Q: What does r2SCAN give for TbIr2Ge2 [P4/nmm, tetragonal]?
A: The second-order elastic constant C11 is 238 GPa, the second-order elastic constant C12 is 143 GPa, the second-order elastic constant C13 is 143 GPa, the second-order elastic constant C33 is 260 GPa, the second-order elastic constant C44 is 55.2 GPa and the second-order elastic constant C66 is 53.8 GPa.

Task: estimate the r2SCAN+rVV10 result for ordered BaSe0.8S0.2 [Immm, orthorhombic].
Answer: second-order elastic constant C44 16.4 GPa, second-order elastic constant C55 41.5 GPa and second-order elastic constant C66 16.5 GPa

Task: estimate the r2SCAN result for Nb4CAs2 [Pbam, orthorhombic].
Answer: second-order elastic constant C44 89.3 GPa, second-order elastic constant C55 142 GPa and second-order elastic constant C66 115 GPa

Task: estimate the r2SCAN result for Y3Mg2Ru [Cmmm].
Answer: second-order elastic constant C11 92.5 GPa, second-order elastic constant C12 43.8 GPa, second-order elastic constant C13 40.3 GPa, second-order elastic constant C22 99.6 GPa, second-order elastic constant C23 46.1 GPa and second-order elastic constant C33 62.0 GPa

Task: estimate the r2SCAN+rVV10 result for Ca3SbTe [Cmce, orthorhombic].
Answer: second-order elastic constant C11 49.9 GPa, second-order elastic constant C12 20.8 GPa, second-order elastic constant C13 28.0 GPa, second-order elastic constant C22 85.7 GPa, second-order elastic constant C23 18.8 GPa and second-order elastic constant C33 79.2 GPa

Q: What does r2SCAN give for Co2ZnSi [P4/mmm, tetragonal]?
A: The second-order elastic constant C11 is 346 GPa, the second-order elastic constant C12 is 134 GPa, the second-order elastic constant C13 is 149 GPa, the second-order elastic constant C33 is 238 GPa, the second-order elastic constant C44 is 139 GPa and the second-order elastic constant C66 is 121 GPa.

Q: What does r2SCAN+rVV10 give for Ga2AlTe3 [C2/m, monoclinic]?
A: The second-order elastic constant C11 is 27.2 GPa, the second-order elastic constant C12 is 16.8 GPa, the second-order elastic constant C13 is 11.6 GPa, the second-order elastic constant C22 is 76.3 GPa, the second-order elastic constant C23 is 9.7 GPa and the second-order elastic constant C33 is 58.2 GPa.

Task: estimate the r2SCAN result for Ag3WO3F3 [R3, rhombohedral].
Answer: second-order elastic constant C11 103 GPa, second-order elastic constant C12 80.8 GPa, second-order elastic constant C13 44.5 GPa, second-order elastic constant C33 52.3 GPa, second-order elastic constant C44 6.7 GPa and second-order elastic constant C14 -2.0 GPa

Task: estimate the r2SCAN result for Sc2Rh5B2Sb [P4/mbm].
Answer: second-order elastic constant C11 331 GPa, second-order elastic constant C12 122 GPa, second-order elastic constant C13 153 GPa, second-order elastic constant C33 336 GPa, second-order elastic constant C44 96.7 GPa and second-order elastic constant C66 111 GPa

Task: estimate the r2SCAN result for Cu2ZnF6 [Pnnm, orthorhombic].
Answer: second-order elastic constant C11 58.0 GPa, second-order elastic constant C12 35.7 GPa, second-order elastic constant C13 54.2 GPa, second-order elastic constant C22 93.1 GPa, second-order elastic constant C23 47.5 GPa and second-order elastic constant C33 174 GPa

Task: estimate the r2SCAN result for Hf2ZnAl3 [R-3m, rhombohedral].
Answer: second-order elastic constant C11 268 GPa, second-order elastic constant C12 54.9 GPa, second-order elastic constant C13 58.7 GPa, second-order elastic constant C33 273 GPa, second-order elastic constant C44 108 GPa and second-order elastic constant C14 -8.0 GPa

Q: What does r2SCAN+rVV10 give for SnSbF5 [Pbcm]?
A: The second-order elastic constant C44 is 22.1 GPa, the second-order elastic constant C55 is 19.5 GPa and the second-order elastic constant C66 is 6.9 GPa.

Q: What does r2SCAN give for Ba2RuPdGa6 [R-3m, rhombohedral]?
A: The second-order elastic constant C11 is 124 GPa, the second-order elastic constant C12 is 52.0 GPa, the second-order elastic constant C13 is 51.5 GPa, the second-order elastic constant C33 is 115 GPa, the second-order elastic constant C44 is 48.3 GPa and the second-order elastic constant C14 is -18.3 GPa.

Task: estimate the r2SCAN+rVV10 result for C12H12N4 [P21/c, monoclinic].
Answer: second-order elastic constant C46 -0.6 GPa

Q: What does r2SCAN give for InAlSn2 [P4/mmm]?
A: The second-order elastic constant C11 is 54.9 GPa, the second-order elastic constant C12 is 45.4 GPa, the second-order elastic constant C13 is 41.6 GPa, the second-order elastic constant C33 is 53.8 GPa, the second-order elastic constant C44 is 11.6 GPa and the second-order elastic constant C66 is 3.1 GPa.

Task: estimate the r2SCAN+U result for PbFe2(P2O7)2 [P-1].
Answer: second-order elastic constant C44 53.7 GPa, second-order elastic constant C55 57.2 GPa, second-order elastic constant C66 33.9 GPa, second-order elastic constant C14 3.1 GPa, second-order elastic constant C15 -19.0 GPa and second-order elastic constant C16 16.0 GPa

Task: estimate the r2SCAN+rVV10 result for C14H26N4 [P-1, triclinic].
Answer: second-order elastic constant C24 3.0 GPa, second-order elastic constant C25 0.4 GPa, second-order elastic constant C26 -0.2 GPa, second-order elastic constant C34 -2.9 GPa, second-order elastic constant C35 3.0 GPa and second-order elastic constant C36 -0.7 GPa

Task: estimate the r2SCAN result for Sc3Te2S2 [C2/m, monoclinic].
Answer: second-order elastic constant C46 3.2 GPa

Q: What does r2SCAN+U give for CaCr(PO4)2 [P-3, trigonal] (remark: elastically unstable)?
A: The second-order elastic constant C11 is 82.1 GPa, the second-order elastic constant C12 is 63.8 GPa, the second-order elastic constant C13 is 43.0 GPa, the second-order elastic constant C33 is 90.1 GPa, the second-order elastic constant C44 is -38.2 GPa and the second-order elastic constant C14 is -48.6 GPa.

Q: What does r2SCAN+U give for Mn2Si4O11 [P-1, triclinic]?
A: The second-order elastic constant C44 is 43.7 GPa, the second-order elastic constant C55 is 38.7 GPa, the second-order elastic constant C66 is 57.7 GPa, the second-order elastic constant C14 is -12.6 GPa, the second-order elastic constant C15 is 4.7 GPa and the second-order elastic constant C16 is 22.8 GPa.

Task: estimate the r2SCAN result for Ta4FeSi [P4/mcc, tetragonal].
Answer: second-order elastic constant C11 365 GPa, second-order elastic constant C12 143 GPa, second-order elastic constant C13 139 GPa, second-order elastic constant C33 397 GPa, second-order elastic constant C44 128 GPa and second-order elastic constant C66 132 GPa

Task: estimate the r2SCAN result for Ba2Pt7O18 [P-1, triclinic].
Answer: second-order elastic constant C44 85.2 GPa, second-order elastic constant C55 71.6 GPa, second-order elastic constant C66 78.3 GPa, second-order elastic constant C14 6.9 GPa, second-order elastic constant C15 -27.0 GPa and second-order elastic constant C16 -4.0 GPa

Task: estimate the r2SCAN result for BaPt2Ga2 [P21/c].
Answer: second-order elastic constant C11 133 GPa, second-order elastic constant C12 71.6 GPa, second-order elastic constant C13 66.3 GPa, second-order elastic constant C22 85.3 GPa, second-order elastic constant C23 65.7 GPa and second-order elastic constant C33 109 GPa

Q: What does r2SCAN give for YScW2N6 [C2/c, monoclinic]?
A: The second-order elastic constant C11 is 208 GPa, the second-order elastic constant C12 is 96.5 GPa, the second-order elastic constant C13 is 113 GPa, the second-order elastic constant C22 is 127 GPa, the second-order elastic constant C23 is 97.9 GPa and the second-order elastic constant C33 is 235 GPa.